Simulation summary

With r2SCAN with a full core hole, we obtain for an O atom (neighbours Ga at 1.83 Å (which has 4 O), Ga at 1.86 Å (4 O), Zn at 1.99 Å (4 O)) in a-In–Ga–Zn–O with cation ratio In:Ga:Zn = 1:3:2 (defect-free, melt-quenched sample 8, broadened by 1 eV, energy scale aligned to the experimental peak of ZnO) (remark: not checked against measurements; a learned potential made the glass) a peak cross-section of the O K-edge absorption (1st of 3 peaks) of 1.16 Mb, a peak cross-section of the O K-edge absorption (2nd of 3 peaks) of 0.95 Mb and a peak cross-section of the O K-edge absorption (3rd of 3 peaks) of 0.47 Mb.
With RPBE//rev-vdW-DF2, we obtain for adsorbed CH3C on Al/Cu-terminated θ-CuAl2(101) (1.41 nm² of surface per periodic cell) (remark: not checked against measurements; the surface itself rearranges) a mean formation energy per adsorbate (2.8 per nm², against CH4(g) and H2(g)) of 3.03 eV, a mean formation energy per adsorbate (4.3 per nm², against CH4(g) and H2(g)) of 3.03 eV, a mean formation energy per adsorbate (5.7 per nm², against CH4(g) and H2(g)) of 3.03 eV, a mean formation energy per adsorbate (8.5 per nm², against CH4(g) and H2(g)) of 3.30 eV and a mean formation energy per adsorbate (9.9 per nm², against CH4(g) and H2(g)) of 3.47 eV.
Calculations on an O atom (bonded to 3 In and 1 Zn; 3.94 Å from the defect) at an O vacancy (charge 0; the missing O was bonded to 3 In; nearest metals In at 1.6 Å, In at 1.9 Å, In at 2.1 Å, In at 3.6 Å and In at 3.6 Å) in a-In-Zn-O (cation ratio In:Zn = 5:1) with HSE06 on r2SCAN geometries (remark: such values missed their lab check; a learned potential made the glass) yield a quadrupole coupling C_Q of ¹⁷O of 4.21 MHz.
With ωB97M(2) with measured sublimation enthalpies, we obtain for the reaction Rh(acac)(cod)(g) + 67/6 O3(g) → Rh(s) + 13 CO2(g) + 19/2 H2O(g) (acac: acetylacetonate, cod: 1,5-cyclooctadiene) (remark: the same calculation in ωB97M-V missed its lab check) a reaction enthalpy at 298 K of -93.12 eV.
With optB88-vdW//rev-vdW-DF2, we obtain for the reaction Ti(N(CH3)2)2Cl2* → Ti(N(CH3)2)Cl2* + N(CH3)2* on Si-terminated C54-TiSi2(111) precovered with 13.9 H per nm² (1.36 nm² of surface per periodic cell) (remark: the same calculation in rev-vdW-DF2 missed its lab check on clean surfaces' barriers; the surface itself rearranges; the layer rearranges into a higher form than its reference, and a lower one may exist; may include a further rebuilding of the surface; getting through the layer probably has a higher barrier) an activation barrier from the adsorbed reactant of 0.53 eV and an energy of the transition state relative to the gas-phase reactant of -0.34 eV.
With HSE06, we obtain for an O vacancy holding one H in amorphous In-Sn oxide (In:Sn = 1:1) (5 sampled sites that can trap electrons, Fermi level at the conduction band minimum) (remark: a learned potential made the glass; not checked against measurements) a share of sites whose stable charge is +1 of 100 %.
With HSE06 on r2SCAN geometries, we obtain for an O atom (bonded to 3 Ga; 3.60 Å from the defect) at interstitial H (charge -1; as a hydroxyl; nearest metals Ga at 2.6 Å, Ga at 2.6 Å, In at 2.6 Å, Ga at 2.6 Å and In at 2.7 Å) in a-In–Ga–Zn–O with cation ratio In:Ga:Zn = 3:2:1 (remark: such values missed their lab check; a learned potential made the glass; it may ionize in a larger cell; metals trap two of the electrons, and in HSE06 such forms are almost never as stable as charge +1) a quadrupole coupling C_Q of ¹⁷O of 6.13 MHz.
Calculations on a regular Si-Si bond with added OH near the interface of nitrided SiO2 on Si(001) (1.2 Å from interface 1 on the Si side) with TASK (remark: one site in one model; a metastable level in HSE06; a lower structure may be missing; its rebonding leaves an atom further out short of a bond; the defect moves or rebonds away from this site; the same calculation in HSE06 missed its lab check) yield a transition level above valence band of Si (0/-1) of 0.69 eV.
Calculations on the wet-etch reaction in which aqueous NH2O⁻ breaks the Ge-Ge bond of germanium modeled as a GeH(GeH3)2-GeH3 cluster (microsolvated by 3 additional H2O, c(etchant) = 1 mol/L, direct path without an adduct) with B3LYP-D4/C-PCM (remark: this method missed its lab check; ωB97M-V's barriers for Ge and SiGe are far above those from measured etch rates) yield a Gibbs energy rise at 25 °C (between the two points that set ωB97M-V's barrier) of 128.1 kJ/mol.
With DD-RSH-CAM, we obtain for a phosphorus interstitial defect in trigonal tellurium in P3121, #152 (remark: an unsure finite-size correction; a lower state may be missing; spin-orbit coupling matters here, and is left out; this method missed its lab check) a transition level below conduction band (+1/-1) of 0.17 eV.
With PBEsol, we obtain for the sulfur-vacancy pair (S_{O}–v_{O}) in β-gallium(III) oxide (in the lowest-energy configuration along its migration path) (remark: a rival form or path lies close; not checked against measurements) a lowest principal value of the elastic dipole (positive if it expands the crystal) (charge 0) of 1.0 eV, a middle principal value of the elastic dipole (positive if it expands the crystal) (charge 0) of 6.6 eV and a highest principal value of the elastic dipole (positive if it expands the crystal) (charge 0) of 13.0 eV.
With r2SCAN with semicore states, we obtain for an O atom (bonded to 1 Ga and 3 Zn at 1.87 to 2.06 Å) in a-Ga-Zn-O (cation ratio Ga:Zn = 1:5) (melt-quench model no. 5, without defects) (remark: such values missed their lab check; a learned potential made the glass) a quadrupole coupling C_Q of ¹⁷O of 3.41 MHz.
With optB88-vdW//rev-vdW-DF2, we obtain for the reaction H2* → 2 H* on Al/Co-terminated CoAl(110) precovered with 7.7 Cl per nm² (0.91 nm² of surface per periodic cell) (remark: the same calculation in rev-vdW-DF2 missed its lab check on clean surfaces' barriers; the program warned about an electronic state) a reverse activation barrier from the separately adsorbed products of 2.12 eV and an energy of the transition state relative to the gas-phase reactant of 1.21 eV.
Calculations on the reaction Si-O + CH3OH → Si-OCH3 + H-O of one molecule with one Si-O bond in amorphous La2Si2O7 (at one 1.63 Å bond picked for a low transition state and for a low product, with the attacked Si bonded to 4 O, and the leaving O to 1 Si and 2 La at angles of 100° and 130° to the bond, with the molecule beside it, before it reacts) with r2SCAN+rVV10 (remark: a learned potential made the glass; other bonds change too) yield a distance from the attacked Si to the leaving O of 1.63 Å, a distance from the attacked Si to the molecule's O of 3.37 Å, a distance from the molecule's O to the transferred H of 0.99 Å and a distance from the leaving O to the transferred H of 1.82 Å.
With r2SCAN, we obtain for palladium interstitial in hydrogenated SiCN glass, 39 at.% hydrogen (charge state q = -1, lowest-energy site per supercell, averaged over supercells) (remark: the glass is a bond-switching model) a Bader charge of Pd of -0.42 e and a net spin moment of 1 μB.
Calculations on Ga_Hf near the a-HfO2/a-InGaZn4O7 interface (1.0 Å into the amorphous HfO2 from interface 1, at a site bonded to 7 O, Fermi level at the VBM of amorphous InGaZn4O7, against α-Ga and hcp Hf) with r2SCAN (remark: one site in one model; not checked against measurements) yield a formation energy (charge 0) of 7.81 eV and a formation energy (charge -1) of 7.77 eV.
With vdW-DF2, we obtain for adsorbed HCOOH on bare Pt(111) (0.94 intact molecules per nm²) (remark: the same calculation in r2SCAN+rVV10 missed its lab check) an adsorption energy (negative if bound) of -0.41 eV.
Calculations on an O atom (bonded to 2 Ga and 1 Zn; 2.90 Å from the defect) at an O vacancy holding one H (charge +1; as H on metal; the missing O was bonded to 2 Ga and 1 Zn; nearest metals Ga at 1.8 Å, Ga at 1.8 Å, Zn at 2.6 Å, Zn at 3.2 Å and Ga at 3.4 Å) in a-In–Ga–Zn–O with cation ratio In:Ga:Zn = 1:3:6 with LAK on r2SCAN geometries (remark: such values missed their lab check; a learned potential made the glass) yield a quadrupole coupling C_Q of ¹⁷O of 4.68 MHz.
With spin-polarized r2SCAN+rVV10 on geometries relaxed without spin, we obtain for an IrAl(001)/PbZr0.5Ti0.5O3(001)/IrAl(001) capacitor (P4mm film, Ir-terminated electrodes) under short-circuit boundary conditions (17 cation planes thick, ending in PbO, ordered alloy, CsCl-type IrAl strained to fit the film, abrupt single-domain model) (remark: the same calculation in HSE06 missed its lab check; the electrode is strained by up to 5.7%) an electron barrier (interface that the polarization points away from) of 1.16 eV, an electron barrier (interface that the polarization points toward) of 1.32 eV, a hole barrier (interface that the polarization points away from) of 1.64 eV and a hole barrier (interface that the polarization points toward) of 1.48 eV.
Calculations on silica (SiO2) in P41212, #92 (low cristobalite, [110] uniaxial tensile loading, transverse and shear stresses relaxed) with r2SCAN yield a volume change (at 1% tensile strain) of 1.3 %, a volume change (at 2.5% tensile strain) of 2.9 % and a volume change (at 5% tensile strain) of 6.2 %.
With LDA, we obtain for tetragonal (P42/nmc) ZrO2 with Si on 6.25% of the cation sites and Ce on 6.25% of the cation sites (stress-free, one quasi-random Zr28Si2Ce2O64 cell) (remark: the same calculation in r2SCAN+rVV10 missed its lab check) an energy relative to the polar Pca21 phase of -109.5 meV per formula unit.
With rev-vdW-DF2, we obtain for NiCp2 adsorbed on Ru(0001), with a quarter layer of O in hcp hollows (2×2) (0.99 intact molecules per nm²) (remark: not checked against measurements; partly dissociated, with a bond stretched by over 18%) an adsorption energy (negative if bound) of -1.89 eV.
With ωB97M-V//r2SCAN+rVV10, we obtain for the ligand transfer Cl* + Zn(C2H5)2 → C2H5* + ZnCl(C2H5), which hands C2H5 to a top La atom (originally bonded to 8 Cl) on LaCl3(10-10) (simulation cell with a 1.96 nm² cross-section parallel to the surface) (remark: not checked against measurements) an adsorption energy before reaction (negative if bound) of -0.98 eV, a reaction energy (from the separated reactants to the separated products) of 1.02 eV, a reaction energy (from the separated reactants to the adsorbed products, before desorption) of -0.02 eV and a desorption energy of the gaseous product of 1.04 eV.
Calculations on an O atom (bonded to 1 Zn at 1.91 Å and 2 In at 2.04 to 2.14 Å; 5.2 Å from the defect's centre; 5.3 Å into the amorphous InGaZnO4 from the interface) at a Ga vacancy with added 2 H (charge +2; spin moment 1 μB; 2.3 Å into the amorphous InGaZnO4 from the interface) in a stack of amorphous HfO2/amorphous InGaZnO4 heterostructure with PBEsol ΔSCF on HSE06 geometries (remark: atoms' shifts narrowly missed their lab check; one small model of the interface; includes a wider rearrangement of the stack; atoms move off their sites) yield an initial-state part of the O 1s shift (relative to the mean line inside the amorphous InGaZnO4 without the defect) of -0.41 eV and a final-state (screening) part of the O 1s shift (relative to the mean line inside the amorphous InGaZnO4 without the defect) of -0.11 eV.
With r2SCAN+rVV10, we obtain for a single Bi atom adsorbed at an A-type, square-microfaceted step of Ni(111) an energy at the step's foot relative to the terrace of -0.837 eV.
Calculations on an K atom dissolved interstitially in amorphous Ta3N5 (q = +1, EF = Eg/2 above the VBM, average of the lowest-energy sites of all cells) with r2SCAN+rVV10 on r2SCAN geometries (remark: not checked against measurements; a learned potential made the glass; the glass settled further in some cells) yield a solution energy (against bulk K) of -2.46 eV and a solution energy (against a free K atom) of -3.37 eV.
Calculations on H_i defect in amorphous In-Ga-Mg oxide, cation ratio In:Ga:Mg = 1:1:1 (simulation cell of 154 atoms, sample ID 5, Fermi level at the conduction band bottom, energies vs. ½H2) with r2SCAN (remark: a learned potential made the glass; the activation energy is too high, to judge by measurements on In-Ga-Zn oxides) yield a lowest formation energy plus long-range migration barrier (charge +1) of 0.65 eV.
With RPBE ΔSCF on r2SCAN+rVV10 geometries, we obtain for an N atom (in C2H6N; bonded to 2 C, and to Si and Ni of the surface) of reacted Ta(NMe2)5 (split into C8H24N4Ta (on Ni and Si) and C2H6N (on Ni and Si)) on clean NiSi(010) (Pnma setting, b the shortest axis) (coverage = 0.44/nm2) (remark: its lab check passed, but had no case like this; the thin slab distorts; the surface is metastable, as it has a lower form; other products may be lower) a core-level N 1s binding energy (from the Fermi level, calibrated to one measured line) of 398.92 eV.
With HSE06, we obtain for Ge on Y's site next to N on O's site in cubic Y2O3 in Ia-3 (charge +1, spin 1/2, on the Y site with 6 O at a mean 2.28 Å, about C1 symmetry, nucleus: O with 4 Y at 2.22 to 2.36 Å, 3.16 Å from the atom with the most spin) a principal ¹⁷O hyperfine value (smallest in size) of -2.32 MHz, a principal ¹⁷O hyperfine value (middle in size) of -2.36 MHz, a principal ¹⁷O hyperfine value (largest in size) of -11.6 MHz and a core-polarization part of the isotropic ¹⁷O hyperfine coupling of 2.44 MHz.
Calculations on an In vacancy near the interface of Al2O3 on As-terminated In0.5Ga0.5As(001) (8.4 Å into the In0.5Ga0.5As from interface 2, the lower As-terminated (001) face of In0.5Ga0.5As against Al2O3, at a site bonded to 4 As) with TASK (remark: one site in one model; the defect moves or rebonds away from this site; not converged with the cell's size; a broken-symmetry spin state; the same calculation in HSE06 missed its lab check) yield an effective correlation energy U (charge 0) of -0.79 eV.
With r2SCAN+rVV10, we obtain for a Ru atom (in O2Ru; bonded to 2 O, and to 2 Ti of the surface) of reacted RuO4 (split into ORu (on Ti) and 3 × O (on Ti)) on uncovered (0001) face of titanium (coverage = 0.84/nm2) (remark: other products may be lower) a shortest bond length Ru-O of 2.11 Å, a longest bond length Ru-O of 2.15 Å, a shortest bond length Ru-Ti (to the surface) of 2.28 Å, a longest bond length Ru-Ti (to the surface) of 2.30 Å and a height above the adsorbate-free surface's top heavy atom of 1.5 Å.
Calculations on a single Ir atom adsorbed at an A-type, square-microfaceted step of Re(0001) with transition-state theory on PBEsol with r2SCAN+rVV10's prefactor (remark: the same calculation in r2SCAN+rVV10 missed its lab check on barriers) yield a rate per path of hopping on the terrace (25 °C) of 6.1 s⁻¹, a rate per path of hopping on the terrace (100 °C) of 1300 s⁻¹, a rate per path of hopping on the terrace (250 °C) of 620000 s⁻¹ and a rate per path of hopping on the terrace (400 °C) of 1.9e+07 s⁻¹.